TaV₃Pt₁₂ (space group No. 42) was studied in r²SCAN, where its density of states within about 0.4 eV of the Fermi level equals 0.769 states/eV per atom and its energy of mixing from VPt3 and TaPt3 in the Pmmn structure equals 4.630 meV/atom.

Va_Zn[0] (site 1 of 5) in RhZn₁₅ (space group No. 149) (48-atom supercell, Rh-rich conditions) was studied in r²SCAN, where its formation energy equals 0.18 eV.

A nanosheet of Bi₂In₂Sb₂Te₉ (space group No. 12) (2L) was studied in rVV10, where its electron affinity equals 5.05 eV.

Within BEEF-vdW, CdHgZn₃Te₅(112̄0) (space group No. 160) (8.8 Å thick) (remark: doubtful: it includes the strain energy of another functional's geometry) is found to have a surface energy of 0.20 J/m2.

Ga₄AlN₂P₃(112̄0) (space group No. 160) (3.6 Å thick) was studied in PBEsol, where its electron affinity equals 3.51 eV.

Within LDA, Tl5BiTe4 (space group C2/m) (remark: doubtful: the gap is so narrow that the bands may be inverted) is found to have a mean electron effective mass of 0.18 m_e.

Within PET-OMAD-S (machine-learned potential), Cu₄SnSiSe₂Te₄ (space group No. 8) is found to have a volume of 25.0 Å³/atom.

Within r²SCAN, a neutral C vacancy (site 3 of 4) in Ta6WC7 (space group C2/m) (56-atom cell) is found to have a density of states within about 0.4 eV of the Fermi level of 0.331 states/eV per atom.

Within r²SCAN, Liᵢ[0] in MgHfTi₂O₇ (space group No. 5) (33-site supercell) is found to have a net spin moment of the cell of 1 μB and a largest spin moment on one atom of 0.320 μB.

Within r²SCAN, Va_Si[0] (site 3 of 5) in SnSi₅C₂Ge₄ (space group No. 1) (24-site supercell) (remark: doubtful: the result may have an error that comes from the set-up or the analysis) is found to have a mean outward shift of the defect site's first shell of neighbours of 0.347 Å.

Co substituting for Pt (next to 3 Al and 6 Hf) in HfPtAl (space group P-62m) (1 in 9) was studied in r²SCAN (remark: doubtful: it includes the strain energy of another functional's geometry), where its substitution energy equals 1.72 eV.

Va_S[0] (site 3 of 3) in Cd₂Zn₄S₃Se₃ (space group No. 156) (48-atom supercell, referenced to the pure elements) was studied in r²SCAN+D4, where its formation energy equals 4.12 eV.